First-principles data

vacuum-separated HfO2 (210) slab containing 3 cation planes and constructed from the antipolar orthorhombic structure (space group Pbca), indexed on a 10.0 × 5.2 × 5.0 Å cell, bare; one-shot HSE06 on r²SCAN+rVV10 orbitals and geometries (remark: not checked against measurements; it may have no barrier to the lower form; only metastable; the k-mesh can miss a band edge); ionisation potential referenced to the higher of the two faces' vacuum levels: 5.99 eV; ionisation energy on the lower-vacuum-level side: 5.96 eV; electron affinity χ on the side with the higher vacuum level: 1.73 eV; E_vac − E_CBM on the side where the vacuum level is lower: 1.70 eV; calculated bandgap energy (counting any surface states): 4.27 eV